Computed values

When a neutral missing cobalt atom in C15 NbCo2 (No. 227) (Co-rich) is calculated with r²SCAN, the E_f is 2.20 eV.
When the (001) surface of Pt2RhSb (P4/mmm) (ending in half a plane of RhSb over 2 Pt) is calculated with r²SCAN, the workfunction is 4.20 eV.
When InTe5(001) surface (No. 8) (outermost layer half a layer of Te, subsurface Te, Te and Te and, on the other side, outermost layer half a layer of Te, subsurface Te and In) is calculated with r2SCAN+rVV10, the mean E_surf is 0.35 J/m^2 and the average of the principal surface stresses (mean of both faces, tension positive) is 0.2 N/m.
We ran r²SCAN on the (001) surface of Sr2PtGe (P21/m) (ending in Sr over Pt) and found that its scalar surface stress ½ Tr f (positive if tensile) is 0.9 N/m.
We ran r²SCAN on LiYSiO4(001) surface (No. 14) (outermost layer half a layer of O, subsurface O) and found that its filled surface-state level above Ev is 0.81 eV, its E_CBM − ESS (lowest unoccupied surface state) is 0.38 eV and its scalar surface stress ½ Tr f (positive if tensile) is -1.0 N/m.
We ran HSE on a substitutionally disordered alloy of (ScxIn1−x)2Si2O7 (x = 0.65) (No. 12) and found that its calculated Eg^SOC is 5.76 eV and its calculated bowing constant of the band gap is 1.45 eV.
We ran r2SCAN with HSE06 band edges on Si on Zr's site in reidite (ZrSiO4) (I41/a) and found that its E(−1/−2) - E_VBM is 4.95 eV and its E_CBM - E(−1/−2) is 1.03 eV.
When the (010) surface of La5Gd3O12 (P1) (ending in LaO2 over La2O2, from the bulk band edges) is calculated with HSE, the ionisation energy is 5.20 eV.
We ran r²SCAN on a (101)-oriented surface of zuktamrurite (iron diphosphide) (outermost layer P, subsurface Fe, from the bulk band edges) and found that its ionisation energy is 5.18 eV.
When arsenic on the nitrogen site neighboring silicon on the gallium site in gallium(III) nitride is calculated with r²SCAN, the minimum computed energy of the pair at 3.23 Å relative to the pair at its shortest separation (total charge +1) is 0.25 eV, the minimum computed energy of the pair at 3.73 Å relative to the pair at its shortest separation (total charge +1) is 0.03 eV, the minimum computed energy of the pair at 3.74 Å relative to the pair at its shortest separation (total charge +1) is -0.03 eV and the minimum computed energy of the pair at 4.54 Å relative to the pair at its shortest separation (total charge +1) is -0.15 eV.
We ran r2SCAN with HSE06 band edges on F on S's site in pyrite-type RuS2 (Pa-3) and found that its ZPL energy for hole capture by the 0 charge state is 1.20 eV, its relaxation energy E_rel (hole capture, initial charge 0) is 0.18 eV, its average vibrational quantum for hole capture by a center of charge 0 is 35 meV, its Huang–Rhys factor S (lower bound, hole capture, q = 0) is 5.2, its classical activation barrier to radiationless hole capture at a centre of charge 0 is 1.44 eV and its vertical emission energy for radiative hole capture by the 0 state is 1.02 eV.
When half-Heusler YbPtSb(110) surface (outermost layer YbPtSb, subsurface YbPtSb) is calculated with r²SCAN, the outward displacement of the outermost Sb atoms relative to the slab centre is 0.03 Å, the outward displacement of the outermost Pt atoms relative to the slab centre is -0.21 Å and the outward displacement of the outermost Yb atoms relative to the slab centre is 0.07 Å.